DFT results

Compound & System & Method & Result \\
\hline
Si(111):H with one H per top Si & etch step (*Si)SiBr3 + HF(g) + H2O(g) → *SiH + H2O(g) + SiBr3F(g) (HF breaking the last Si-Si back bond, with H2O as the proton's relay), A = 1.15 nm² per surface cell & r²SCAN+rVV10 & ZPE correction to the coadsorption energy of the two reactant molecules before reaction 0.15 eV; zero-point energy correction to the reaction energy, from separated reactants to separated products 0.02 eV \\
α-cristobalite SiO2(101) with 4.9 Q3 silanols (single Si-OH) per nm² & reaction O-HfBr3* + H2O + H2O → O-HfBr2(OH)* + HBr + H2O (co-reactant's ligand exchange; following O-H* + HfBr4 → O-HfBr3* + HBr; the grafted Hf is bonded to one O and one OH of the surface), lateral cell area of 1.63 nm² & r²SCAN+rVV10 & zero-point correction to the co-adsorption energy of both molecules before reaction 0.24 eV; zero-point energy correction to the reaction energy from the separated reactants to the separated products -0.07 eV \\